- reaction SiI3N(C(CH3)(NCH(CH3)2))(CH(CH3)2)* → SiI2N(C(CH3)(NCH(CH3)2))(CH(CH3)2)* + I* on Ni/Si-terminated NiSi(010) (axes b < a < c): RPBE//rev-vdW-DF2 (remark: the surface itself rearranges; a lower, chelated state may have been missed; may include a sideways shift of the top layer, which this method favours; the reactant is unbound in this method, so this means little) Ea from the adsorbed reactant 0.79 eV
- cleavage of CH3CCHCCH2* into CH2CCHCCH2* and H* on Al/Cu-terminated η2-CuAl(001) (setting with b shortest and a longest): optB88-vdW//rev-vdW-DF2 (remark: the same calculation in rev-vdW-DF2 missed its lab check) Ea from the adsorbed reactant 1.20 eV